fluorinated m-HfO2(001) with 7.6 bridging F/nm², C atom (bonded to 3 H and C) of intact adsorbed acetic acid, adsorbed at an areal density of 0.95/nm² by HSE06 ΔSCF on r2SCAN+rVV10 geometries (remark: its lab check passed, but had no case like this; one of several forms of this termination; the surface is metastable, as it has a lower form) => C 1s BE (vs. E_vac of the adsorbate-free surface, one-point calibration to experiment) 291.61 eV
(101) surface of α-cristobalite SiO2 with a single-silanol density of 4.9 nm⁻², C atom (in C2H4Al; bonded to 2 H, C and Al; one of 2 alike) of the adsorbed product of the step O-AlEt2* → O-Al(CH2CH2)* + C2H6 (earlier: AlEt3 monomer binds at O-H and loses Et as C2H6), adsorbed at an areal density of 0.61/nm² by PBEsol ΔSCF on r2SCAN+rVV10 geometries (remark: its lab check passed, but had no case like this; the product may have lower forms) => C 1s BE (vs. E_vac of the adsorbate-free surface, one-point calibration to experiment) 288.60 eV